r2SCAN-D4/SMD//B3LYP-D4 gives the reaction of HF with Si(OH)3–NHCH3 (model compound for SiCN) that cleaves the Si–N linkage in aqueous solution (microsolvated by 3 extra waters, 1 mol/L etchant, associative route) (remark: this method missed its lab check) a Gibbs energy of the reactant complex relative to the separated reactants (25 °C) of -19.8 kJ/mol, a Gibbs energy of the first transition state relative to the separated reactants (Si-F forms, 25 °C) of -8.2 kJ/mol, a Gibbs energy of the intermediate relative to the separated reactants (adduct, 25 °C) of -54.3 kJ/mol, a Gibbs energy of the second transition state relative to the separated reactants (Si-N breaks, 25 °C) of -35.0 kJ/mol and a Gibbs energy of the product complex relative to the separated reactants (25 °C) of -74.8 kJ/mol.

ωB97X-D3(BJ) predicts that gaseous FeO (name: iron monoxide) has a Hirshfeld charge on the Fe atom of 0.45 e, a Hirshfeld charge on the O atom of -0.45 e, a Hirshfeld spin population on the Fe atom of 3.58 and a Hirshfeld spin population on the O atom of 0.42.

HSE06 ΔSCF on r2SCAN geometries predicts that an O atom (neighbours Ga at 1.91 Å (which has 4 O), In at 2.18 Å (5 O), In at 2.22 Å (6 O), In at 2.23 Å (6 O)) in low-density a-InGaZnO4 model with ρ = 5.24 g·cm⁻³ (sample 8, generated by quenching, no defect introduced) (remark: not checked against measurements; a learned potential made the glass) has a core-level O 1s binding-energy shift (relative to its element's mean in the defect-free film) of 0.52 eV.

HSE06 predicts that the vacancy–Ge complex (V_O–Ge_Zr) in monoclinic ZrO2 (minimum-energy configuration at every charge state) (remark: the supercell may bias an open shell's anisotropy; not checked against measurements) has a lowest principal value of the elastic dipole (positive if it expands the crystal) (charge -1, Fermi level at the valence band top) of 1.2 eV, a middle principal value of the elastic dipole (positive if it expands the crystal) (charge -1, Fermi level at the valence band top) of 2.3 eV and a highest principal value of the elastic dipole (positive if it expands the crystal) (charge -1, Fermi level at the valence band top) of 7.9 eV.

PBEsol predicts that the band of the N-H stretch of weakly hydrogen-bonded NH2 bonded to Hf and Si (one mode per cell) at the reacting site after the step N-H* + Hf(NEtMe)4 → N-Hf(NEtMe)3* + HNEtMe on (101) facet of SiO2 (α-cristobalite) terminated by NH2 at an areal density of 4.9 nm⁻² (slab model with a cell area of 1.6 nm²) (remark: such values missed their lab check in r2SCAN+rVV10; one of several forms of this termination; the product may have lower forms) has a harmonic wavenumber of 3085 cm-1.

HSE06 gives Ag on Si's site next to interstitial H in diamond cubic Si in Fd-3m (net spin 2 μB at charge 0 and 1 μB at charge -1) (remark: the spin is unsure) a transition level above valence band (0/-1) of 0.76 eV and a transition level below conduction band (0/-1) of 0.38 eV.

PBE0-D3(BJ)//ωB97X-D3(BJ) gives the gas-phase dissociative electron attachment e⁻ + SiMe2F(NHSiMe3) → SiMeF(NHSiMe3) + CH3⁻ (remark: not checked against measurements) a thermochemical threshold energy at 0 K of 4.00 eV.

r2SCAN gives H diffusion along the fcc Rh Σ3[1-10](111) STGB (remark: this method missed its lab check) an energy of the substitutional H above the most stable state of H there of 1.21 eV and an energy of the interstitial H above the most stable state of H there of 0.00 eV.

r2SCAN predicts that an In atom (bonded to 5 O at 2.08 to 2.17 Å) in amorphous In-Ga oxide (In:Ga = 1:1) (defect-free, quenched sample 4) (remark: such values missed their lab check, which had only other elements; a learned potential made the glass) has a quadrupole coupling C_Q of ¹¹⁵In of 237 MHz and a field-gradient asymmetry η of 0.65.

rev-vdW-DF2 predicts that Mo(CH3C(CH2)(CH3)N)((CH3)3CN)Cl2 adsorbed on Mo(110) has a shortest bond from adsorbate Mo to surface Mo of 2.51 Å, a shortest bond from adsorbate C to surface Mo of 2.27 Å, a shortest bond from adsorbate H to surface Mo of 2.04 Å, a shortest bond from adsorbate N to surface Mo of 2.08 Å, a shortest bond from adsorbate Cl to surface Mo of 2.58 Å and a C-H bond length within the adsorbate of 1.15 Å.

optB88-vdW//rev-vdW-DF2 predicts that CH2CH* dissociation into CH2* and CH* on Co(0001) (remark: not checked against measurements) has a reaction energy (each species adsorbed separately) of 0.11 eV.

harmonic transition-state theory on rev-vdW-DF2 predicts that the reaction Al(acac)(CH3)* → Al(acac)* + CH3* on Al-terminated θ-CuAl2(001) precovered with 10.9 O per nm² (1.46 nm² cell, acac: acetylacetonate) (remark: this method missed its lab check on clean surfaces' barriers; the surface itself rearranges; the layer rearranges into a lower form than its reference; the layer has a lower arrangement that the search missed; the barrier may be too high, as the path starts above the reactants' lowest state; counts from the reactant's rearranged layer; the top may be too high, as its layer is in a higher form than the reactant's; may include a further rebuilding of the surface; the path may rise further; only an estimate, as no saddle converged) has a log10 of the forward rate constant in s⁻¹ (200 °C) of -9.6, a log10 of the forward rate constant in s⁻¹ (300 °C) of -6.3 and a log10 of the forward rate constant in s⁻¹ (400 °C) of -3.9.

PBE0-D3(BJ) predicts that gaseous GaHI2 has a dipole moment of 1.02 D, a HOMO energy of -7.70 eV, a computed HOMO-LUMO gap of 5.66 eV, a zero-point energy of 21.5 kJ/mol, a standard entropy at 298 K of 336 J/(mol K) and a harmonic wavenumber of the strongest infrared band of 591 cm-1.

HSE06 predicts that As replacing Hf in baddeleyite-type HfO2 (N↑ − N↓ equivalent to 0 μB at q = +1 and 1 μB at q = 0) (remark: one charge is never the lowest (negative U); such values missed their lab check) has a relaxation energy (charge +1, from the geometry of charge 0) of 2.04 eV, a Huang Rhys factor (charge +1, from the geometry of charge 0) of 50, an effective phonon energy (charge +1, along the +1/0 configuration coordinate) of 37 meV, a relaxation energy (charge 0, from the geometry of charge +1) of 2.18 eV, a Huang Rhys factor (charge 0, from the geometry of charge +1) of 74 and an effective phonon energy (charge 0, along the +1/0 configuration coordinate) of 27 meV.

r2SCAN+rVV10 gives SiMe3Cl adsorbed on β-Si3N4(0001) with 6.0 F and 6.0 NH per nm² (undissociated, 0.67 molecules/nm²) a shortest nonbonded distance from adsorbate Cl to surface H of 2.66 Å and a largest change in Si-Cl bond length on adsorption of 0.019 Å.

TASK gives a Ge vacancy near the pseudomorphic Si0.75Ge0.25/Si(001) interface (0.7-Å depth into Si0.75Ge0.25 relative to interface 1, bonded to 4 Si atoms) (remark: one site in one model; the defect moves or rebonds away from this site; the same calculation in HSE06 missed its lab check) a transition level above valence band of Si0.75Ge0.25 (-1/-2) of 0.54 eV.

r2SCAN+rVV10 gives the reaction O-TiCl3* + H2O → O-TiCl2(OH)* + HCl (co-reactant's ligand exchange; following O-H* + TiCl4 → O-TiCl3* + HCl; the grafted Ti is bonded to one O and one OH of the surface) on hydroxylated (001) surface of anatase TiO2, bearing 4.7 terminal OH groups per square nanometre (1.28 nm² simulation cell) a H-Cl distance at the transition state (a bond that the reaction forms) of 1.84 Å, a Ti-O distance at the transition state (a bond that the reaction forms) of 2.04 Å, a O-H distance at the transition state (a bond that the reaction breaks) of 1.03 Å, a Ti-Cl distance at the transition state (a bond that the reaction breaks, shorter of two) of 3.30 Å, a Ti-Cl distance at the transition state (a bond that the reaction breaks, longer of two) of 3.55 Å and a lower bound on the transition state's imaginary frequency of 44 cm-1.

HSE06 (relaxed in HSE06) predicts that molecular O2 trapped interstitially in an amorphous In/Ga/Zn oxide, In:Ga:Zn = 2:3:1 (vs. gas-phase O2, Fermi level set to the CB edge, site by a void, relaxed structure for q = 0: triplet O2, zero metal coordination on each O) (remark: a learned potential made the glass; not checked against measurements, and a related check on crystals missed; without dispersion; one site in one model) has a formation energy (charge 0) of 0.14 eV, a formation energy (charge -1) of -0.25 eV and a formation energy (charge -2) of -0.66 eV.

r2SCAN predicts that a Zr atom (bonded to 7 O at 2.06 to 2.34 Å and 1 N at 2.64 Å; 2.5 Å into the amorphous ZrO2 from the electrode's outer plane) in a stack of TiN(001)/amorphous ZrO2/TiN(001) with an excess of 5.2 O atoms nm⁻² (remark: one small model of the interface) has a Bader charge of Zr (ground state) of 2.62 e and a gain of electrons on the atom with a core hole (in the bands within about 1 eV of the Fermi level) of 0.22.

r2SCAN predicts that an O atom (bonded to 3 Ga; 1.85 Å from the defect) at interstitial H (charge -1; as a hydroxyl; nearest metals Ga at 2.4 Å, Ga at 2.5 Å, Ga at 2.5 Å, Ga at 2.6 Å and Ga at 2.9 Å) in amorphous Ga2O3 (remark: not checked against measurements; a learned potential made the glass; metals trap two of the electrons, and in HSE06 such forms are almost never as stable as charge +1; without the cell's charged background, about 0.2 eV higher per unit of positive charge; with the core hole its sign may differ) has an initial-state O 1s binding-energy shift (relative to its element's mean in the defect-free film) of 0.45 eV and an initial-state O 1s binding-energy shift (relative to the same atom without the defect) of 0.03 eV.

r2SCAN+rVV10 gives rock salt Al0.75Sc0.25N with compensating vacancies on 4.17% of the cation sites and compensating vacancies on 4.17% of the N sites (stress-free, one quasi-random Al34Sc12N46 cell) a volume per cation site of 18.32 Å³.

PBEsol on HSE06 geometries gives Mg replacing Al in corundum (Al2O3) (charge 0, spin 1/2, about C1 symmetry, nucleus: O with 3 Al at 1.84 to 1.91 Å and 1 Mg at 2.10 Å, 2.68 Å from the atom with the most spin) an isotropic ¹⁷O hyperfine coupling a of -1.43 MHz, an axial ¹⁷O hyperfine coupling b (A∥ = a + 2b) of -6.23 MHz, a quadrupole coupling eQVzz/h of ¹⁷O of 3.10 MHz and a net spin on the atom (in its Voronoi cell) of 0.037 electrons.

r2SCAN ΔSCF on r2SCAN+rVV10 geometries predicts that a surface Ru atom (bonded to 9 Ru, and to 2 O of the adsorbate; 1.1 Å below the adsorbate-free surface's top heavy atom) beside reacted O2 (split into 2 × O (on Ru)) on Ru(0001)-p(2×2)-O (θ = 1/4, hcp sites) (coverage 0.99 × 10¹⁴ cm⁻²) (remark: other products may be lower) has a core-level Ru 3d5/2 binding energy (from the Fermi level, calibrated to one measured line) of 280.12 eV, a core-level Ru 3d5/2 binding-energy shift (relative to the substrate's own line) of 0.13 eV, an initial-state part of the Ru 3d5/2 shift (relative to the substrate's own line) of 0.26 eV and a final-state (screening) part of the Ru 3d5/2 shift (relative to the substrate's own line) of -0.13 eV.

scalar-relativistic Hartree-Fock gives a neutral Zn atom interacting with a neutral Se atom in vacuum (lowest electronic state found, relative to the separated-atom limit) (remark: not checked against measurements) an interaction energy (0.25 Å apart) of 10375.7 eV, an interaction energy (0.3 Å apart) of 6840.7 eV, an interaction energy (0.35 Å apart) of 4506.6 eV, an interaction energy (0.4 Å apart) of 3096.3 eV, an interaction energy (0.45 Å apart) of 2221.1 eV and an interaction energy (0.5 Å apart) of 1627.2 eV.